[optB88-vdW//r2SCAN+rVV10] amorphous SiO₂ with 4.1 OH/nm², bis(N,N'-diisopropylacetamidinato)cobalt adsorbed on a full inhibitor layer of (dimethylamino)trimethylsilane (bound by SiMe3(NMe2) + H* → SiC3H9* + C2H7N; 2.8 per nm²), less one molecule per cell,, A = 1.45 nm² per cell (remark: not checked against measurements; one patch of a glass that a learned potential made; the slab has a lower form): non-dissociative adsorption energy (negative if bound) = -1.21 eV
[transition-state theory on r2SCAN+rVV10] TiN(111), with a full layer of O in the places of the next N, and H on one O in three, reaction Ru(C6H6)(chd) → Ru(C6H6)* + chd (Ru(C6H6)(chd) = (benzene)(1,3-cyclohexadiene)ruthenium), 0.93 nm² cell, gas at 10 Pa (remark: this method missed its lab check on sticking probabilities; a structure isn't fully relaxed; crowded by its periodic images; its electronic state is in doubt; with estimated vibrations): log₁₀ of the net reaction rate per surface site (s⁻¹) at 150 °C, side reactions ignored = -21.9, log₁₀ of the net reaction rate per surface site (s⁻¹) at 250 °C, side reactions ignored = -17.8, log₁₀ of the net reaction rate per surface site (s⁻¹) at 350 °C, side reactions ignored = -15.0, log₁₀ of the net reaction rate per surface site (s⁻¹) at 450 °C, side reactions ignored = -12.9
[transition-state theory on optB88-vdW//r2SCAN+rVV10] clean W(110), HfCl4 adsorbed on a full inhibitor layer of imidazole (bound by imidazole → C3H3N2* + ½ H2; 6.1 per nm²), 10 Pa gas pressure, 1.48 nm² cell (remark: not checked against measurements; with estimated vibrations): log10 of the equilibrium site occupancy (fraction of sites) by the intact molecule at 250 °C, neglecting reactions = -3.9
[ωB97M-V//r2SCAN+rVV10] amorphous HfO2 with 6.7 OH per nm², reaction O-H* + HfCp(OMe)3 → O-Hf(C5H5)(OMe)2* + MeOH (HfCp(OMe)3 = (cyclopentadienyl)trimethoxohafnium) at a full inhibitor layer of aniline (bound by aniline + OH* → C6H6N* + H2O; 4.2 per nm²), 1.19 nm² cell (remark: not checked against measurements; a surface atom is drawn up, over an unknown barrier; one patch of a glass that a learned potential made): reaction energy from the separated reactants to the adsorbed products = 0.65 eV, ΔE_rxn (separated reactants → separated products) = 1.28 eV
[rev-vdW-DF2//r2SCAN+rVV10] clean Ru(0001), reaction [C4H9S]* + Ta(NtBu)(NMe2)3 → NMe2* + [C4H9S]Ta(NtBu)(NMe2)2 (Ta(NtBu)(NMe2)3 = (tert-butylimido)tris(dimethylamido)tantalum) at a full inhibitor layer of butanethiol (bound by BuSH → C4H9S* + ½ H2; 5.7 per nm²), less one molecule per cell,, A = 1.57 nm² per cell (remark: not checked against measurements; from a constrained structure, not a true saddle): ETS relative to the separated reactants = 4.75 eV, activation energy Ea referenced to the adsorbed state = 5.41 eV
[optB88-vdW//r2SCAN+rVV10] bare Cu(100), reaction C4H9S* → C4H9* + S* at a full inhibitor layer of butanethiol (bound by BuSH → C4H9S* + ½ H2; 5.9 per nm²), 1.01 nm² cell (remark: r2SCAN+rVV10 missed its lab check on layers' densities and losses; the products may lie far above their lowest places): reaction energy excluding product desorption = 0.50 eV